Computed values

crystal & symmetry & case & functional & remark & change in relaxed work of separation per S atom (bulk-to-surface segregation energy, negative if embrittling) [eV] & relative change in relaxed cleavage energy compared with the pristine crystal [%] \\
\hline
Cu & Fm-3m & brittle cleavage along a (111) sheet of S solutes occupying Cu lattice sites, 4.52 S atoms/nm² (1 per 4 primitive surface cells), charge-neutral supercell, cleaved between atomic layers 2.06 Å apart & r2SCAN+rVV10 on r2SCAN geometries & the same calculation in r2SCAN missed its lab check & -1.51 & -29.3 \\
Mo & Im-3m & brittle cleavage along a (110) sheet of S solutes occupying Mo lattice sites, 3.56 S atoms/nm² (1 per 4 primitive surface cells), charge-neutral supercell, cleaved between atomic layers 2.23 Å apart & r2SCAN meta-GGA & this method missed its lab check & -2.96 & -27.9 \\